Crystal	Symmetry	Case	Functional	Calculated bandgap [eV]
Cs4Pt2S2TeSe	Cm, monoclinic	under 4 GPa	r2SCAN	1.31